First-principles data

K3CrO8 (I-42m) by HSE06 → calculated largest energy gap near the Fermi level 3.998 eV, calculated energy of the lowest unoccupied state relative to the highest occupied state 3.998 eV, maximum local spin moment 1.226 μB
La2Ti2SiO9 (C2/m), tin-for-titanium substitution (site 1 of 2), substitution level 1/4 by GGA-PBEsol → calculated largest energy gap near the Fermi level 3.108 eV, calculated energy of the lowest unoccupied state relative to the highest occupied state 3.108 eV
Zn6SeTe5 (Cm), neutral vacant tellurium site (site 5 of 5), 36-atom host supercell by HSE06 → calculated largest energy gap near the Fermi level 1.949 eV, calculated energy of the lowest unoccupied state relative to the highest occupied state 1.949 eV
Ga4Al3P3As4 (Imm2), neutral As-on-P antisite (site 3 of 3), 28-atom cell by HSE06 → calculated largest energy gap near the Fermi level 1.987 eV, calculated energy of the lowest unoccupied state relative to the highest occupied state 1.987 eV
scheelite-type BaMoO4 (I41/a), strontium-for-barium substitution, 12.5% Sr substitution by HSE06 → calculated largest energy gap near the Fermi level 5.679 eV, calculated energy of the lowest unoccupied state relative to the highest occupied state 5.679 eV; vs measured: undoped BaMoO4 (scheelite, I41/a): optical gap 4.47 eV (powder, ball-milled 30 min at 850 rpm, crystallite size 27 nm, UV-Vis absorption)
ordered BeS0.5Se0.5 (I-42d), antimony-for-sulfur substitution, substitution level 1/8 by SOGGA11 → calculated largest energy gap near the Fermi level 0.744 eV, calculated energy of the lowest unoccupied state relative to the highest occupied state 0.000 eV
Ag2H2OFI (P21), chlorine-for-fluorine substitution, substitution level 1/4 by BLYP+D3(BJ) → calculated largest energy gap near the Fermi level 1.591 eV, calculated energy of the lowest unoccupied state relative to the highest occupied state 1.591 eV
Be2HgZnS4 (Cm), neutral lithium interstitial, 32-atom host supercell by HISS → calculated largest energy gap near the Fermi level 1.762 eV, calculated energy of the lowest unoccupied state relative to the highest occupied state 0.906 eV, total spin moment per cell 1 μB, maximum local spin moment 0.205 μB
Cd3ZnS3Se (Amm2) by LDA → calculated largest energy gap near the Fermi level 0.733 eV, calculated energy of the lowest unoccupied state relative to the highest occupied state 0.733 eV
pyrochlore Ca2Nb2O7, potassium-for-calcium substitution, substitution level 1/8 by r2SCAN0 → calculated largest energy gap near the Fermi level 1.944 eV, calculated energy of the lowest unoccupied state relative to the highest occupied state 1.098 eV, total spin moment per cell 1 μB, maximum local spin moment 0.485 μB; vs measured: undoped Ca2Nb2O7 (phase not stated): band gap 4.3 eV (powder)
K2Y4Cu4Se9 (C2/m), neutral interstitial selenium, 38-atom host supercell by r²SCAN → calculated largest energy gap near the Fermi level 1.274 eV, calculated energy of the lowest unoccupied state relative to the highest occupied state 1.274 eV
Ni2B2ClF9 (P1), intermediate defect pair by r²SCAN (remark: not the ground state; doubtful) → calculated largest energy gap near the Fermi level 2.141 eV